DFT results

Compound  Space group  Functional  Shortest distance between germanium and a neighbouring atom [Å]
GeC  Cm  DFT (PBEsol)  1.925
germanium  C2/m  DFT (PBEsol)  2.876